Calculated properties

Task: estimate the r2SCAN+rVV10 result for the band of the rock of CH3 bonded to Si (the higher in wavenumber of 2 such; 3 modes per cell) at the reacting site after the step SiMe3(NMe2) → SiMe3* + NMe2* on clean Cu(110) (cell covering 1.1 square nanometres) (remark: not checked against measurements; the product may have lower forms).
Answer: absolute IR intensity A per cell (E-field perpendicular to the surface) 57 km/mol

Task: estimate the r2SCAN on HSE06 geometries result for an Y(Zr) center in zircon-type ZrSiO4 (charge +1, spin 1, about C1 symmetry, nucleus: O with 1 Si at 1.66 Å and 2 Zr at 2.22 to 2.29 Å, 6.87 Å from the atom with the most spin) (remark: in a test radical the isotropic part was over 25% off the all-electron value).
Answer: isotropic ¹⁷O hyperfine constant A_iso -29.4 MHz and ¹⁷O dipolar hyperfine coupling T (A∥ = a_iso + 2T) -26.1 MHz

Q: What does LAK on r2SCAN geometries give for an In atom (bonded to 5 O; 2.91 Å from the defect) at interstitial H (charge +1; as a hydroxyl; nearest metals Zn at 2.3 Å, Zn at 2.4 Å, Zn at 2.8 Å, Zn at 2.9 Å and In at 2.9 Å) in non-crystalline In–Ga–Zn oxide with [In]:[Ga]:[Zn] = 1:3:6 (remark: such values missed their lab check, which had only other elements; a learned potential made the glass)?
A: The ¹¹⁵In nuclear quadrupole coupling constant (C_Q) is 115 MHz.

Task: estimate the r2SCAN with half a core hole result for the mean spectrum of 8 random O atoms in indium zinc oxide (amorphous, 5 In per 1 Zn) (defect-free quenched configuration #3, spectral broadening 1 eV, measured ZnO peak used as the energy calibration standard) (remark: not checked against measurements; a learned potential made the glass).
Answer: absolute height of the 1st of 2 peaks in the oxygen K-edge absorption spectrum 0.99 Mb and σ_peak (O K-edge, 2nd of 2 peaks) 0.88 Mb

Task: estimate the ωB97M-V/SMD//B3LYP-D4 result for transition state 2 of the Si(NH2)3-NH2 + OH⁻ reaction in water (Si-N cleavage, silicon nitride cluster model) (6 further explicit waters, etchant at 1 mol/L, associative path; at this point: H transfer).
Answer: WBI(Si–N_leaving) 0.73, intrinsic atomic orbital partial charge on the central silicon atom 1.69 e and IAO atomic charge on the departing N atom -1.01 e

Q: What does optB86b-vdW on r2SCAN geometries give for a Rh(Ni) center in NiSi2 [Fm-3m] (remark: not checked against measurements)?
A: The heat of solution of rhodium (references: bulk Rh and bulk Ni) is -0.55 eV.

Q: What does ωB97X-D3(BJ) give for the pre-reactive complex for gas-phase ligand exchange between NiCl2 and SiH2Cl2 to form NiHCl and SiHCl3 (on the triplet surface)?
A: The ΔS(298 K, 1 bar) relative to separated reactants is -133.2 J/(mol K), the Ni–Cl bond length (additional bond between the reactants) is 2.39 Å, the Ni-Cl Mayer bond order (extra bond between the reactants) is 0.41, the net Hirshfeld charge on the first reactant moiety is -0.16 e and the spin density summed over the first reactant's atoms is 1.94.

Q: What does G0W0 from r2SCAN + r2SCAN relaxation energies give for a C(i) center in zinc-blende ZnS [F-43m] (remark: a lower state may be missing; the host's gap may be too narrow; not converged with the cell's size; not checked against measurements)?
A: The (−1/−2) defect level above the top of the valence band is 3.35 eV.